According to PBEsol ΔSCF on r²SCAN+rVV10 geometries, a surface W atom (bonded to H and 10 W, and to C of the adsorbate; level with the adsorbate-free surface's top heavy atom) beside the adsorbed product of the step AlMe3 → AlMe2* + Me* on uncovered (110) face of tungsten (areal coverage of 0.88 per square nanometer) (remark: its lab check passed, but had no case like this; the product may have lower forms) has a W 4f7/2 BE (vs. EF, one-point calibration to experiment) of 31.23 eV and a W 4f7/2 binding energy shift relative to the substrate peak of -0.16 eV.